First-principles data

rev-vdW-DF2 gives neutral antisite selenium on the tungsten sublattice (next to 3 S and 3 Se) in W2SSe3 [No. 156] (24-atom cell, from the pure elements) a formation energy of 5.19 eV. LDA predicts that a neutral Ru vacancy in RuCuAl4 [R-3m] (24-atom cell, from the pure elements) (remark: doubtful: it includes the strain energy of another functional's geometry) has a formation energy of 1.63 eV.